Calculated properties

amorphous oxide with a metal composition of In:Ga:Zn = 1:2:1, Zn atom (neighbours O at 1.92, 1.94 and 2.01 Å; H at 1.67 Å; nearest metal Zn at 2.98 Å; 1.67 Å from the defect) at interstitial H (charge -1; as H on metal; nearest metals Zn at 1.7 Å, Ga at 1.9 Å, Zn at 2.6 Å, Ga at 2.9 Å and In at 3.0 Å); LAK ΔSCF on r²SCAN geometries (remark: not checked against measurements; a learned potential made the glass; usually not the lowest form at this charge; includes a lasting rearrangement of the glass; without the cell's charged background, about 0.2 eV higher per unit of positive charge); core-level Zn 2p binding-energy shift (relative to its element's mean in the defect-free film): -0.34 eV
substitutional nitrogen impurity (N_O) in amorphous In-Ga-Zn-O of composition In:Ga:Zn = 2:1:2, at an O site originally bonded to Ga at 1.90 Å, In at 2.04 Å, In at 2.11 Å, Fermi level at the conduction band minimum, against ½N2 and ½O2; HISS (remark: a learned potential made the glass; not checked against measurements, and a related check on crystals missed; one site in one model); formation energy (charge +1): 6.02 eV; formation energy (charge -1): 3.25 eV
a single Co adatom on Mo(110) with Si in a quarter of its top layer; r²SCAN+rVV10 (remark: this method missed its lab check on metal adatoms; functionals disagree on its spin; the added element's arrangement is assumed); adsorption energy from the free atom (negative if bound): -4.111 eV
reaction in which aqueous acid, as H3O⁺, hydrolyzes the Sn–N bond of a Sn(OH)3-NHSn(OH)3 cluster mimicking an oxidized tin nitride surface, 3 further explicit waters, etchant at 1 mol/L, hydrolysis; LC-ωPBE-D3(BJ)/SMD//B3LYP-D4 (remark: this method missed its lab check; the change with temperature is unreliable; rough, as its top isn't a saddle; the metal has fewer neighbors than in many solids, so may react far more easily than its film; the metal may hold too few waters; ωB97M-V's barriers on metals are below measured ones; forms with a further bridge, which can be much lower, were left out); log10 of the Eyring rate per bond in s⁻¹ (80 °C, 1 mol/L of etchant): 4.8; log10 of the Eyring rate per bond in s⁻¹ (160 °C, 1 mol/L of etchant): 6.4
breakup of the free negative ion MoOBr4⁻ into MoBr4⁻ and O fragments; ωB97M-V//ωB97X-D3(BJ) (remark: not checked against measurements; unsure, as CCSD(T) disagrees); dissociation energy at 0 K: 5.95 eV
benzaldehyde adsorbed on amorphous SiO2 with 4.1 OH per nm², coverage 0.69 per nm², intact; ωB97M-V//r²SCAN+rVV10 (remark: the same calculation in r2SCAN+rVV10 missed its lab check; one small patch, and a learned potential made the glass; the surface is metastable, as it has a lower form; at best metastable, as a reacted form is lower in r2SCAN+rVV10); adsorption energy (negative if bound): -1.32 eV
aqueous-phase ligand exchange between [TaO(OH)3(H2O)2] and C3H7NO2 yielding [TaO(C3H7NO2)(OH)3(H2O)] + H2O, ligand, in any protonation state: L-alaninate; PBE0-D3(BJ)/SMD//B3LYP-D4 with 12 explicit outer waters (remark: not checked against measurements, and ωB97M-V/SMD's mean absolute error on binding constants is 1.8 log units); log10 of the equilibrium constant at 25 °C: 1.0
wurtzite-type CoO(0001) surface with a bridging OH coverage of 5.7 nm⁻² (model of the native oxide of Co), reaction Ru(dmbd)(CO)3 → Ru(dmbd)(CO)2* + CO (Ru(dmbd)(CO)3 = tricarbonyl(2,3-dimethylbutadiene)ruthenium), 1.40 nm² cell; rev-vdW-DF2//r²SCAN+rVV10 (remark: r2SCAN+rVV10 missed its lab check on barriers; a lower path may exist; this method nearly closes the oxide's gap); activation barrier (from the adsorbed state): 1.04 eV; transition-state energy (relative to the separated reactants): 0.54 eV